First-principles data

1. AlN (wurtzite), Zn content 25% and Hf content 25% of cation sites, fully relaxed, single Al24Zn12Hf12N48 SQS, single domain: r2SCAN+rVV10 (remark: not checked against measurements) piezoelectric tensor component e33 2.94 C m⁻², piezoelectric tensor component e31 -0.58 C m⁻², piezoelectric tensor component e15 -0.28 C m⁻², substrate-clamped piezoelectric coefficient (e31,f) -2.46 C m⁻²